crystal & space group & theory & result \\
\hline
GeSc₄Te₃ & Cmmm & DFT (PBEsol) & crystallographic density D_x 5.61 g/cm³; E_compound − E_competing phases 13 meV per atom; total DOS at the Fermi energy 0.47 per eV per atom \\
OTi₃Zn & Cmcm & DFT (r2SCAN) & crystallographic density D_x 5.58 g/cm³; E_compound − E_competing phases 0 meV per atom; cohesive energy 4.96 eV atom⁻¹; total DOS at the Fermi energy 0.61 per eV per atom \\
Cd4BeTe5 & I-4 & r2SCAN+rVV10 & crystallographic density D_x 5.75 g/cm³; E_compound − E_competing phases 11 meV per atom; cohesive energy 2.67 eV atom⁻¹ \\
TiW₄ & R3̄m & DFT (r2SCAN) & crystallographic density D_x 16.44 g/cm³; E_compound − E_competing phases -11 meV per atom; cohesive energy 7.40 eV atom⁻¹; total DOS at the Fermi energy 0.41 per eV per atom \\
ZnMnSnO4 & P4122 & DFT (r2SCAN) & crystallographic density D_x 5.96 g/cm³; E_compound − E_competing phases 17 meV per atom; cohesive energy 4.55 eV atom⁻¹ \\
C₄HfTa₃ & Pm3̄m & DFT (r2SCAN) & crystallographic density D_x 14.02 g/cm³; E_compound − E_competing phases 11 meV per atom; cohesive energy 8.39 eV atom⁻¹; total DOS at the Fermi energy 0.27 per eV per atom \\
N₄Sc₃Ta & Cmmm & DFT (PBEsol) & crystallographic density D_x 7.15 g/cm³; E_compound − E_competing phases 22 meV per atom; total DOS at the Fermi energy 0.22 per eV per atom \\
Cu₄Te₄Ti & I4̄2m & DFT (r2SCAN) & crystallographic density D_x 6.31 g/cm³; E_compound − E_competing phases 0 meV per atom; cohesive energy 3.61 eV atom⁻¹ \\